According to r²SCAN, A15 W3Si (space group Pm-3n) has a unscreened plasma energy of free electrons of 6.03 eV, a lowest plasmon of 23.77 eV, a sunlight absorbed by an opaque piece of 40 %, a daylight through a 10 nm film of 14 % and a mean interband ε2 from 800 to 2500 nm of 32.
At the r²SCAN level, LaSnS$_{3}$ (space group Pnma, no. 62) shows a unscreened plasma energy of free electrons of 2.11 eV, a least unscreened plasma energy over polarisations of 1.59 eV, a lowest plasmon of 16.28 eV, a sunlight absorbed by an opaque piece of 69 %, a daylight through a 10 nm film of 48 % and a width of hyperbolic range of 0.00 eV.
According to r²SCAN, LaMn2C2 (space group I4/mmm) has a unscreened plasma energy of free electrons of 3.74 eV, a least unscreened plasma energy over polarisations of 3.13 eV, a lowest plasmon of 11.88 eV, a plasmonic quality −ε1/ε2 at 633 nm of 0.12, a sunlight absorbed by an opaque piece of 48 % and a daylight through a 10 nm film of 34 %.
According to r²SCAN, Nb4ZnB (space group P4/mcc) has a unscreened plasma energy of free electrons of 3.40 eV, a least unscreened plasma energy over polarisations of 3.12 eV, a lowest plasmon of 19.52 eV, a sunlight absorbed by an opaque piece of 39 %, a daylight through a 10 nm film of 17 % and a width of hyperbolic range of 0.00 eV.